First-principles data

* AgPd2Y4 in R-3m, rhombohedral, (10-11) facet, thickness t = 12.6 Å: HSE06 computed bandgap 0.00 eV
* CoNb8 in I4/mmm, tetragonal, (100) facet, thickness t = 19.2 Å: HISS computed bandgap 0.00 eV
* SnRuLa, (001)-cut slab, ca. 10 Å thick, in the ordered crystal's own setting, outermost La sites occupied by Ce: HSE06 computed bandgap 0.00 eV
* FeB-type titanium monosilicide, (110) facet, thickness t = 7.9 Å: vdW-DF-cx computed bandgap 0.00 eV [observed: bulk TiSi (Pnma): band gap 0 eV (metallic, no gap)]
* Ba3Sr in P-6m2: HSE06 computed bandgap 0.00 eV
* Sr2SbBr in R-3m, (11-20) surface, 4.7 Å film: HSE12 computed bandgap 1.90 eV
* YK2O6I in Fm-3m, cubic, (110) facet, thickness t = 11.6 Å: HSE12 computed bandgap 3.97 eV
* IrNbTaTi in F-43m, cubic, (110) facet, thickness t = 11.2 Å: PBEsol computed bandgap 0.00 eV
* MgCoGa2 in P21/c, (010) surface, 10.7 Å film: LDA computed bandgap 0.00 eV
* tantalum dihydride, (111)-cut slab, ~10 Å thick, outermost H replaced by N: HSE06 computed bandgap 0.00 eV
* Ag3RbSe2 in C2/m, monoclinic, (100) facet, thickness t = 15.0 Å: HSE06 computed bandgap 0.76 eV
* Ga8CuZn7Eu4 in I-42m, tetragonal: HISS (remark: not the ground state) computed bandgap 0.00 eV
* Zn2Ca2Sr in Cmmm, orthorhombic, (100) facet, thickness t = 8.8 Å: HSE06 computed bandgap 0.00 eV
* Pd2HfO6 in P-31m, trigonal: r2SCAN computed bandgap 1.42 eV
* SnCdAsSb in Cm, monoclinic: PBEsol computed bandgap 0.00 eV
* BeHg5Te6 in Cm: HSEsol computed bandgap 0.36 eV
* Mo3Ta3C4 in P4mm, tetragonal: r²SCAN+SOC computed bandgap 0.00 eV
* CuPd2Sc in I4/mmm, tetragonal, (100) facet, thickness t = 8.0 Å: HSE06 computed bandgap 0.00 eV
* CrZrB in P4/nmm, tetragonal, (001) facet, thickness t = 13.4 Å: HSE06 computed bandgap 0.00 eV
* NbHfLaN3 in P21/m, monoclinic, (100) facet, thickness t = 16.7 Å: r2SCAN computed bandgap 0.00 eV
* Cd3Mg2STe4 in Imm2, orthorhombic, (100) facet, thickness t = 6.7 Å: HSEsol computed bandgap 2.70 eV
* Y2CBr2 in R-3m, rhombohedral, ultrathin sheet, 2-layer-thick film: HSEsol+SOC computed bandgap 1.51 eV
* YCuBC in P4/nmm, (100) surface, 7.1 Å film: HISS computed bandgap 0.00 eV
* Cu2Au8Mn in C2/m, monoclinic, (110) facet, thickness t = 7.7 Å: AM05 computed bandgap 0.00 eV
* SbSe2 in R-3m, rhombohedral: r²SCAN+D3(BJ) computed bandgap 0.00 eV
* ZnCu2Mg4 in R-3m, rhombohedral, (0001) facet, thickness t = 14.1 Å: HSEsol computed bandgap 0.00 eV
* InRh5Ta4 in P4/mmm, tetragonal, (110) facet, thickness t = 6.1 Å: HSE06 computed bandgap 0.00 eV
* ZnCd5Te6 in P31m, trigonal, (10-10) facet, thickness t = 13.6 Å: HSEsol computed bandgap 2.10 eV
* PtSn2Se6 in C2/m, monoclinic: HSE06 computed bandgap 1.04 eV
* Cu4Al4S4TeSe3 in Pm: LDA computed bandgap 0.00 eV
* HRhS2 in Pmn21, orthorhombic, ultrathin sheet, 2-layer-thick film: HSE06+D3 computed bandgap 1.59 eV
* As5P in Aem2, orthorhombic: rev-vdW-DF2 computed bandgap 0.00 eV